First-principles data

crystal, symmetry, system, expt., method, remark, result
Cs₂MoF₅, #123, under biaxial strain of -1.5% in the (001) plane, -, HSE06, not the ground state; without LO-TO splitting, ω_max(Γ) 511 cm-1
Mg₂AgAlSe₄, #121, under biaxial strain of +2.4% in the (001) plane, -, PBEsol, -, "strain energy 3.961 meV per atom; average in-plane normal stress (+ tensile, − compressive) 1.030 GPa"
BTe, #164, -, -, LDA, -, frequency of the lowest Γ-point optical mode (negative values denote imaginary frequencies) 92.59 cm-1
CuInTe2, R3m, -, CuInTe2 (I-42d): formation enthalpy = -107.1 kJ/mol, LAK, doubtful: it includes the strain energy of another functional's geometry, formation enthalpy -0.4 eV/atom